Calculated properties

1. Fe2As (F-43m): r2SCAN+SOC m_orb(As) for M ∥ [1 −1 1] -0.002 μB, m_orb(As) for M ∥ [110] 0.002 μB
2. Ca4TiN4 (P-1), S on N's site, site 2i at 0.12 0.17 0.57, in the growth that favours it most: r2SCAN with HSE06 band edges (remark: further charges may be stable) defect formation energy with E_F halfway between the VBM and CBM 0.70 eV
3. HfMnNi6 (P63/mmc): r2SCAN+SOC manganese orbital moment m_orb for S ∥ c 0.016 μB, orbital moment μ_L of Hf for spins parallel to the a axis -0.010 μB, orbital moment μ_L of Mn for spins parallel to the a axis 0.016 μB
4. MgV2O4 (I41/a), Mg hopping between interstitial positions, ion charge: 2, path: the easiest that leads in all three directions: r2SCAN+U on a learned potential's paths 3D migration barrier 0.46 eV